DFT results

SbAsS₂F₂ in #31 by rVV10 → calculated smallest direct gap 1.327 eV